First-principles data

At the r²SCAN level, a BeB2O4(121) slab (I-4) shows a surface energy of 1.29 J/m2.
According to r2SCAN+U+rVV10, a brannerite-type magnesium metavanadate(001) slab has a surface energy of 0.79 J/m2.
At the r²SCAN level, an IrAlLa2O6(11-1) slab (P2_1/c) (remark: may be polar) shows a surface energy of 1.71 J/m2.
At the r2SCAN+rVV10 level, a Bi2Ca9Te6(001) slab (Cmc2_1) (remark: may be polar) shows a surface energy of 0.65 J/m2.
At the r2SCAN+rVV10 level, a Nb2ZrCl6(010) slab (P-1) shows a surface energy of 0.20 J/m2.
According to r²SCAN, a TaHfBa2O6(100) slab (Fm-3m) has a surface energy of 1.25 J/m2.
According to r²SCAN, a WLa2O6(114) slab (I4_1/acd) has a surface energy of 0.72 J/m2.
At the r²SCAN level, an Ir2Nd2BaH12Te(11-2) slab (C2/m) (remark: perhaps lowered by a distortion) shows a surface energy of 0.49 J/m2.
At the r²SCAN level, a Ta11TiHfBi3O36(20-1) slab (P1) (remark: may be polar) shows a surface energy of 0.90 J/m2.
According to r²SCAN, the (110) surface of Y2Ge5 (Immm) has a surface energy of 0.88 J/m2.
At the r2SCAN+rVV10 level, the (01-12) surface of In2Te (P-3m1) shows a surface energy of 0.44 J/m2.
At the r²SCAN level, a Cu3PtMg2(11-23) slab (R-3m) shows a surface energy of 1.49 J/m2.